Simulation summary

## CdHg2MgSe4 (I-42m, #121), (110) facet, Hg2Se2 termination above MgCdSe2, from the bulk band edges
r2SCAN+rVV10 results
ionization potential: 6.1 eV

## Ag2CdGeTeSe3 (Cm), (111) surface, ending in Se over Ge, Se and Ag, from the bulk band edges
r2SCAN+rVV10 results
ionization potential: 5.3 eV

## Ca6ZrSe8 (Fm-3m), (210) surface, ending in Se over Ca4Se2, from the bulk band edges
HSE06 hybrid DFT results
ionization potential: 5.3 eV

## YMoN3 (C2/c), (110) surface, ending in half a plane of N over Y, from the bulk band edges
r2SCAN meta-GGA results
ionization potential: 5.8 eV

## silver metagermanate (P212121, #19), (011) facet, Ag termination above a half layer of Ag and O, from the bulk band edges
HSE06 hybrid DFT results
ionization potential: 5.3 eV

## CaC2 (I4/mmm), (310) surface, ending in CaC2 over CaC2, from the bulk band edges
r2SCAN meta-GGA results
ionization potential: 5.4 eV

## InFe2CuSe4 (I-42m, #121), (110) facet, Se termination above 2 Fe, from the bulk band edges
HSE06 hybrid DFT results
ionization potential: 6.0 eV

## CuCaP2O7 (P21/c, #14), (100) facet, Ca termination above O, from the bulk band edges
r2SCAN meta-GGA results
ionization potential: 5.2 eV

## AgBS2 (I-42d, #122), (103) facet, a half layer of S termination above Ag, from the bulk band edges
HSE06 hybrid DFT results
ionization potential: 6.5 eV

## SrHf4As6O24 (R-3, #148), (10-14) facet, O termination above Hf2O2, from the bulk band edges
r2SCAN meta-GGA results
ionization potential: 7.9 eV

## zinc phosphorus triselenide (R-3, #148), (0001) facet, 3 Se termination above P, from the bulk band edges
r2SCAN+rVV10 results
ionization potential: 5.8 eV

## Li2Na2B2O5 (Cmcm, #63), (110) facet, a half layer of Na termination above Na, from the bulk band edges
r2SCAN meta-GGA results
ionization potential: 4.6 eV